LAK on r2SCAN geometries run on amorphous gallium-zinc oxide (5:1 Ga:Zn), Ga atom (bonded to 4 O; 3.37 Å from the defect) at an O vacancy holding two H (charge 0; as two H on metals; the missing O was bonded to 3 Ga; nearest metals Ga at 1.8 Å, Ga at 2.1 Å, Ga at 2.2 Å, Ga at 3.1 Å and Zn at 3.4 Å) (remark: such values missed their lab check; a learned potential made the glass) finished: ⁷¹Ga C_Q = 7.4 MHz
HSE06 on r2SCAN geometries run on amorphous oxide with a metal composition of In:Ga:Zn = 2:3:1, Ga atom (bonded to 4 O; to 5 O without the defect; 2.51 Å from the defect) at an O vacancy (charge 0; the missing O was bonded to 3 In and 1 Ga; nearest metals In at 1.7 Å, In at 2.3 Å, Ga at 2.5 Å, Ga at 2.8 Å and In at 2.8 Å) (remark: such values missed their lab check; a learned potential made the glass) finished: ⁷¹Ga C_Q = 10.8 MHz
HSE06 on r2SCAN geometries run on amorphous phase of InGaZnO4 (3 K/ps quench), Ga atom (bonded to 4 O; 3.06 Å from the defect) at an O vacancy with one H 3.4 Å away (charge -1; as H on metal; the missing O was bonded to 2 Ga and 2 Zn; the metals nearest to the vacant site are Zn at 1.3 Å, Zn at 1.6 Å, Ga at 2.3 Å, In at 2.8 Å and Ga at 3.2 Å) (remark: such values missed their lab check; a learned potential made the glass; it may ionize in a larger cell; metals trap two of the electrons, and in HSE06 such forms are almost never as stable as charge +1; the sign means little, as η is near 1) finished: ⁷¹Ga C_Q = -6.7 MHz
HSE06 on r2SCAN geometries run on amorphous gallium-zinc oxide (2:1 Ga:Zn), Ga atom (bonded to 4 O; 3.51 Å from the defect) at an O vacancy (charge +2; the missing O was bonded to 2 Ga and 1 Zn; nearest metals Ga at 1.8 Å, Zn at 2.3 Å, Ga at 2.4 Å, Ga at 3.1 Å and Ga at 3.1 Å) (remark: such values missed their lab check; a learned potential made the glass) finished: ⁷¹Ga C_Q = 27.9 MHz
LAK on r2SCAN geometries run on amorphous In-Ga oxide (In:Ga = 1:5), Ga atom (bonded to 4 O; 3.30 Å from the defect) at interstitial H (charge +1; as a hydroxyl; nearest metals Ga at 2.4 Å, Ga at 2.6 Å, Ga at 2.9 Å, Ga at 2.9 Å and In at 3.1 Å) (remark: such values missed their lab check; a learned potential made the glass; includes a lasting rearrangement of the glass) finished: ⁷¹Ga C_Q = 33.2 MHz
r2SCAN meta-GGA run on amorphous oxide with a metal composition of In:Ga:Zn = 1:3:2, Ga atom (bonded to 4 O; 3.47 Å from the defect) at interstitial H (charge +1; as a hydroxyl; nearest metals Ga at 2.5 Å, Ga at 2.5 Å, Ga at 3.3 Å, Zn at 3.4 Å and Ga at 3.5 Å) (remark: such values missed their lab check; a learned potential made the glass) finished: ⁷¹Ga C_Q = 23.1 MHz, EFG tensor asymmetry = 0.36
HSE06 on r2SCAN geometries run on amorphous In-Ga-Zn oxide (In:Ga:Zn = 1:4:1), Ga atom (bonded to 4 O; 2.69 Å from the defect) at an O vacancy holding two H (charge +2; as one H on metal and a hydroxyl; the missing O was bonded to 3 Ga and 1 Zn; nearest metals Ga at 1.8 Å, Ga at 2.0 Å, Ga at 2.4 Å, Zn at 2.7 Å and Ga at 3.5 Å) (remark: such values missed their lab check; a learned potential made the glass) finished: ⁷¹Ga C_Q = 9.2 MHz
LAK on r2SCAN geometries run on am-Ga2O3, Ga atom (bonded to 5 O; 3.22 Å from the defect) at interstitial H (charge -1; as a hydroxyl; nearest metals Ga at 2.5 Å, Ga at 2.5 Å, Ga at 2.7 Å, Ga at 3.2 Å and Ga at 3.2 Å) (remark: such values missed their lab check; a learned potential made the glass; metals trap two of the electrons) finished: ⁷¹Ga C_Q = -18.9 MHz
HSE06 on r2SCAN geometries run on amorphous indium-gallium oxide (1:2 In:Ga), Ga atom (bonded to 4 O; 3.61 Å from the defect) at an O vacancy holding one H (charge -1; as H on metal; the missing O was bonded to 2 Ga; nearest metals Ga at 1.4 Å, Ga at 1.7 Å, Ga at 2.6 Å, In at 2.9 Å and In at 3.5 Å) (remark: such values missed their lab check; a learned potential made the glass; metals trap two of the electrons, and in HSE06 such forms are almost never as stable as charge +1) finished: ⁷¹Ga C_Q = 14.8 MHz
r2SCAN meta-GGA run on amorphous oxide with a metal composition of In:Ga:Zn = 1:2:1, Ga atom (bonded to 5 O; 3.43 Å from the defect) at interstitial H (charge -1; as H on metal; nearest metals Ga at 1.5 Å, Ga at 2.6 Å, Ga at 2.8 Å, Ga at 3.4 Å and Zn at 3.4 Å) (remark: such values missed their lab check; a learned potential made the glass; usually not the lowest form at this charge; includes a lasting rearrangement of the glass) finished: ⁷¹Ga C_Q = 9.5 MHz, EFG tensor asymmetry = 0.89
r2SCAN with semicore states run on amorphous In-Ga-Zn oxide (In:Ga:Zn = 10:1:1), Ga atom (bonded to 4 O at 1.81 to 1.87 Å), defect-free, quenched sample 5 (remark: such values missed their lab check; a learned potential made the glass) finished: ⁷¹Ga C_Q = -9.2 MHz
LAK on r2SCAN geometries run on amorphous indium-gallium oxide (2:1 In:Ga), Ga atom (bonded to 4 O; 3.66 Å from the defect) at an O vacancy (charge +2; the missing O was bonded to 1 In and 2 Ga; nearest metals Ga at 2.1 Å, Ga at 2.2 Å, In at 2.3 Å, Ga at 3.2 Å and In at 3.5 Å) (remark: such values missed their lab check; a learned potential made the glass) finished: ⁷¹Ga C_Q = -21.8 MHz